Calculated properties

compound, symmetry, system, theory, "near-Fermi-level density of states (DOS, window half-width ≈ 0.4 eV) [states/eV per atom]"
tetragonal Al6 Ir1 La1, "P4/mmm, No. 123", "Y-for-La substitution, 1-in-4 replacement", optB88-vdW, 0.325
tetragonal Ag1 C1 Ca2 Ir1, "P4/mmm, No. 123", "Pb-for-Ag substitution, 1-in-6 replacement", DFT (LDA), 0.371